Calculated properties

PBEsol run on LiLaPd (space group P-62m) finished: density of electronic states g(E) within roughly 0.2 eV on either side of the Fermi level = 0.572 states/eV per atom